Calculated properties

[r²SCAN+rVV10] K(110) deposited on MoSi2(101) (molybdenum disilicide type): work of separation (WoS) = 1.31 J/m², work of adhesion (capped at twice the metal surface energy) = 0.26 J/m², contact angle = 0 °, equilibrium interface separation deq = 2.41 Å
[r²SCAN+rVV10] P-3m1 HfS2(0001) on C2/m Sc2Si2O7(010): work of interfacial separation = 0.41 J/m², minimum interfacial distance = 2.72 Å, dipole potential step across the interface = -0.11 eV